DFT results

CdMg3Se4 (space group P-4m2) by LDA (remark: without LO-TO splitting) -> highest zone-center phonon 332 cm-1
As4BNSb4 (space group I-4) by MACE-MPA-0 (machine-learned potential) -> bulk modulus 30 GPa
Cr3Sb8W (space group P422), (110)-plane biaxial strain: -3.6% by r2SCAN+SOC -> magnetic moment 0.78 μB/atom
S2Se3Sn5 (space group I4/mmm) by PET-MAD-S 1.6 (machine-learned potential) -> lowest optical phonon at the zone centre (negative if imaginary) -103.3 cm⁻¹